| compound | space group | method | result |
|---|---|---|---|
| Ba2SrTeO6 | R-3, no. 148 | DFT-r2SCAN | direction-averaged coefficient of linear thermal expansion (CLTE) at room temperature 9.5 10⁻⁶/K; fully quasi-harmonic thermal expansion coefficient at room temperature 10.3 10⁻⁶/K; thermodynamic Gruneisen parameter (300 K) 1.44; isochoric temperature derivative of pressure at room temperature 3.0 MPa/K; zero-point volume expansion 0.60 % of volume; equilibrium volume at room temperature 16.10 A^3/atom |
| TaW | Fd-3m, no. 227 | DFT-r2SCAN | direction-averaged coefficient of linear thermal expansion (CLTE) at room temperature 5.5 10⁻⁶/K; average linear thermal expansion coefficient between 300 and 1000 K 5.8 10⁻⁶/K; fully quasi-harmonic thermal expansion coefficient at room temperature 5.6 10⁻⁶/K; electronic thermal expansion coefficient αel 0.1 10⁻⁶/K; thermodynamic Gruneisen parameter (300 K) 1.75; isochoric temperature derivative of pressure at room temperature 4.2 MPa/K |
| BaCr2As2 | I4/mmm | DFT-r2SCAN | direction-averaged coefficient of linear thermal expansion (CLTE) at room temperature 15.7 10⁻⁶/K; average linear thermal expansion coefficient between 300 and 1000 K 16.5 10⁻⁶/K; fully quasi-harmonic thermal expansion coefficient at room temperature 17.1 10⁻⁶/K; electronic thermal expansion coefficient αel 0.2 10⁻⁶/K; thermodynamic Gruneisen parameter (300 K) 1.42; isochoric temperature derivative of pressure at room temperature 2.5 MPa/K |
| orthorhombic cadmium diphosphide | - | DFT-r2SCAN | direction-averaged coefficient of linear thermal expansion (CLTE) at room temperature 6.7 10⁻⁶/K; average linear thermal expansion coefficient between 300 and 1000 K 7.6 10⁻⁶/K; fully quasi-harmonic thermal expansion coefficient at room temperature 6.9 10⁻⁶/K; thermodynamic Gruneisen parameter (300 K) 0.79; isochoric temperature derivative of pressure at room temperature 1.2 MPa/K; zero-point volume expansion 0.49 % of volume |